Calculated properties

MnRu2In3 in P4/mmm, #123 by PET-OMat-S (machine-learned potential) → formation energy 0.11 eV per atom
InB3P3As in Cm, #8, ε_biax = +1% in the (001) plane, all other strains zero by r2SCAN → mean distance to the nearest neighbour 2.084 Å, shortest distance from In to its first shell of neighbours 2.384 Å, longest distance from In to its first shell of neighbours 2.452 Å
TiTaCo2Al4 in Pmm2, #25, ε_biax = -0.75% in the (010) plane by PET-OMat-S (machine-learned potential) → volume 14.2 Å³ per atom
Ba2Au2STeF2 in P4mm, #99 by MN15 → calculated smallest direct gap 2.820 eV
ordered KSn2Se0.5S3.5 in P1, #1, ε_biax = +3% in the (010) plane by PBEsol → mean electron effective mass 0.76 electron masses
tetragonal trizinc diphosphide, -2.4% strain applied along the [001] axis by r2SCAN → mean transverse strain 0.789 %
HfTaSi3C5 in Cm, on the lattice of TaTiSi3C5 by r2SCAN → density of states within about 0.2 eV of the Fermi level 0.183 states/eV per atom
Cs2ZnSi in Cmcm, #63, ε_biax = -2% in the (001) plane by LDA (remark: doubtful: the result may have an error that comes from the set-up or the analysis) → mean electron effective mass 0.33 electron masses
ordered AlP0.125As0.625Sb0.25 in R3m, #160 by SCAN+rVV10 (remark: doubtful: it includes the strain energy of another functional's geometry) → formation energy -0.46 eV per atom
C4H6S4 in P21/c, #14 by r²SCAN+rVV10 → formation energy -0.04 eV per atom
Cu3AgGe2S4Se2 in P1, #1 by PET-OMat-S (machine-learned potential) → volume 20.8 Å³ per atom
Ga4BN4As in R3m, #160, P = 1 GPa by MS1 → density of states within about 0.2 eV of the Fermi level 0.111 states/eV per atom
VTaFe4 in F-43m, #216 by r2SCAN → Poisson's ratio (Hill average) 0.247, longitudinal speed of sound in a polycrystal 5.742 km/s, transverse speed of sound in a polycrystal 3.327 km/s, elastic Debye temperature 467.9 K
WIrO4 in Cmmm, +1% biaxial strain in the (100) plane by LDA → volume 10.8 Å³ per atom
CoV3P4 in Pm, #6 by PET-OMat-S (machine-learned potential) → shear modulus (Hill average) 102.9 GPa, Young's modulus (Hill average) 253.9 GPa, Poisson's ratio (Hill average) 0.234, longitudinal speed of sound in a polycrystal 7.436 km/s, transverse speed of sound in a polycrystal 4.383 km/s, elastic Debye temperature 614.8 K
SrNiF6 in R-3, #148 by M06-SX → mean electron effective mass 3.69 electron masses